Calculations on La2GaAlS6 (space group C2/m) with LDA yield a mass per unit volume of 4.705 g/cm^3, an avg. NN distance r_NN of 2.465 Å, a length of lattice vector a of 11.34 Å, a cell parameter along the b axis of 6.448 Å, a c of 6.728 Å and a conventional unit cell angle β of 125.6 deg.
Experimentally, BP (sphalerite, F-43m) has a density of 2.9 g/cm³ (low-temperature form). With rev-vdW-DF2, we obtain for boron phosphide (BP) (space group Fmm2) a mass per unit volume of 2.117 g/cm^3, an avg. NN distance r_NN of 1.852 Å, a length of lattice vector a of 3.214 Å, a cell parameter along the b axis of 7.347 Å, a c of 5.552 Å and a ⟨d_NN⟩ (P site, 3-fold coordination) of 1.853 Å.
With r2SCAN, we obtain for YIn5N6 (space group P-3m1) a mass per unit volume of 7.954 g/cm^3, an avg. NN distance r_NN of 2.349 Å, a length of lattice vector a of 3.340 Å, a c of 16.14 Å and a ⟨d_NN⟩ (In site, 6-fold coordination) of 2.347 Å.
With rev-vdW-DF2, we obtain for ordered Ge0.5Sn0.5O (space group Pmm2) a mass per unit volume of 5.745 g/cm^3, an avg. NN distance r_NN of 2.130 Å, a length of lattice vector a of 5.258 Å, a cell parameter along the b axis of 5.271 Å, a c of 9.316 Å and a ⟨d_NN⟩ (Ge site, 4-fold coordination) of 2.096 Å.
With PBE+D3(BJ), we obtain for AgInNF (space group R3m) a mass per unit volume of 7.204 g/cm^3, an avg. NN distance r_NN of 2.339 Å, a length of lattice vector a of 3.419 Å, a c of 17.47 Å and a ⟨d_NN⟩ (Ag site, 3-fold coordination) of 2.554 Å.
Calculations on Al2B3Sb5 (space group R3m) with r2SCAN yield a mass per unit volume of 5.133 g/cm^3, an avg. NN distance r_NN of 2.377 Å, a length of lattice vector a of 3.960 Å, a c of 49.67 Å and an average distance from the Sb site to the atoms in its nearest-neighbour shell of 2.434 Å.
Calculations on DyTlSeTe (space group R3m) with PBE yield a mass per unit volume of 7.358 g/cm^3, an avg. NN distance r_NN of 3.080 Å, a length of lattice vector a of 4.326 Å, a c of 23.95 Å and a ⟨d_NN⟩ (Dy site, 6-fold coordination) of 3.015 Å.
With r²SCAN+rVV10, we obtain for PbSnCl4 (space group P4/nmm) a mass per unit volume of 4.999 g/cm^3, an avg. NN distance r_NN of 2.763 Å, a length of lattice vector a of 5.324 Å, a c of 10.96 Å and an average distance from the Cl site to the atoms in its nearest-neighbour shell of 3.203 Å.